[r²SCAN ΔSCF on r²SCAN+rVV10 geometries] bare wurtzite ZnO(10-10) surface, surface Zn atom (bonded to 3 O, and to O of the adsorbate; level with the adsorbate-free surface's top heavy atom; one of 2 alike) beside reacted hexafluoroacetylacetone (enol) (split into C5HF6O2 (on Zn) and H (on O)), coverage 0.75 per nm² (remark: its lab check passed, but had no case like this; its calibration, in a metal, may not carry over; other products may be lower): BE(Zn 2p3/2) relative to E_vac of the surface prior to adsorption (single-line experimental calibration) = 1026.32 eV